Computed values

Task: estimate the PET-OMat-S (machine-learned potential) result for a Zn<sub>2</sub>Sr<sub>5</sub>(001) slab [C2/c] (8.1 Å film).
Answer: specific surface energy 0.35 J/m²